DFT results

orthorhombic TiSn₃O₈ [Cmmm], neutral vacant tin site (VSn) (site 1 of 2), 24-atom cell by PBE (remark: doubtful) -> net spin moment of the cell 4 μB, largest spin moment on one atom 0.968 μB
rhombohedral KInS₂ [R-3m], neutral vacant potassium site (VK), 28-atom cell by PBE -> net spin moment of the cell 1 μB, largest spin moment on one atom 0.048 μB